Simulation summary

1. gaseous AlHPh, name: hydrido(phenyl)aluminium: ωB97X-D3(BJ) r(Al-H) (center to ligand) 1.607 Å, r(Al-C) (center to ligand) 1.954 Å, C–Al–H angle 116 deg
2. gaseous AlH2(NEt2)⁻, doublet, anion of: (diethylamido)dihydridoaluminium: ωB97X-D3(BJ) (remark: the ion is at best metastable) r(Al-H) (center to ligand) 1.636 Å, r(Al-N) 1.855 Å, angle H-Al-H 114 deg, H–Al–N angle 108 deg
3. gaseous AlHMe2: PBE0-D3(BJ) Al-H internuclear separation (center-ligand) 1.593 Å, Al-C internuclear separation (center-ligand) 1.953 Å, IAO atomic charge at the Al center 1.03 e, Q_Bader of the central Al 2.27 e
4. reactant complex of the gas-phase ligand exchange WH2Cp2 + Al(CH3)3 → WH(CH3)Cp2 + AlH(CH3)2, S = 0: ωB97X-D3(BJ) separation of the aluminum and hydrogen atoms between which the reaction forms a bond 1.95 Å, Mayer bond order of the Al–H bond formed in the reaction 0.15
5. gaseous AlH2(OMe)⁺, doublet, cation of: dihydrido(methoxo)aluminium: ωB97X-D3(BJ) r(Al-H) (center to ligand) 1.556 Å, r(Al-O) 1.820 Å, angle H-Al-H 147 deg, H–Al–O angle 106 deg
6. reactant complex (RC) of the silylation AlH(CH₃)₂(g) + Si₂Cl₆(g) → Al(SiCl₃)(CH₃)₂(g) + SiHCl₃(g), S = 0: ωB97X-D3(BJ) distance between the Al and H atoms whose bond is broken in the reaction 1.62 Å, Mayer bond order (MBO) of the Al–H bond cleaved during the reaction 0.73, length of the Si-Si bond cleaved in the reaction 2.32 Å, bond order (Mayer) of the cleaving Si–Si bond 0.91, separation of the aluminum and silicon atoms between which the reaction forms a bond 3.25 Å, Mayer bond order of the Al–Si bond formed in the reaction 0.06
7. gas-phase ligand-exchange reaction Al(CH₃)₂Cl + AlH(CH₃)₂ → AlH(CH₃)Cl + Al(CH₃)₃: ωB97X-D3(BJ) length of the newly formed Al–H bond in the first product 1.58 Å, Mayer bond order of the new Al-H bond in the first product 0.95, q_Al (Hirshfeld, product 1) 0.55 e, r(Al–C) for the bond formed in the second product 1.96 Å, Mayer bond order of the second product's new aluminum–carbon bond 1.05, net charge on Al in the second product from Hirshfeld population analysis 0.59 e
8. reactant complex of the gas-phase ligand exchange MoH2Cp2 + AlI3 → MoHCp2I + AlHI2, S = 0: ωB97X-D3(BJ) separation of the aluminum and hydrogen atoms between which the reaction forms a bond 1.95 Å, Mayer bond order of the Al–H bond formed in the reaction 0.18
9. gaseous AlH3(PMe3): PBE0-D3(BJ) Al-H internuclear separation (center-ligand) 1.605 Å, Al-P internuclear separation (center-ligand) 2.445 Å, IAO atomic charge at the Al center 0.31 e, Q_Bader of the central Al 2.22 e
10. gaseous AlH(OEt), name: ethoxohydridoaluminium: ωB97X-D3(BJ) r(Al-H) (center to ligand) 1.601 Å, r(Al-O) 1.691 Å, H–Al–O angle 114 deg
11. gaseous AlHI⁻, singlet, anion of: hydridoiodoaluminium: ωB97X-D3(BJ) r(Al-H) 1.680 Å, r(Al-I) 2.711 Å, H–Al–I angle 92 deg
12. gaseous AlH2(NiPr2): PBE0-D3(BJ) Al-H internuclear separation (center-ligand) 1.583 Å, Al-N internuclear separation (center-ligand) 1.776 Å, IAO atomic charge at the Al center 0.77 e, Q_Bader of the central Al 2.27 e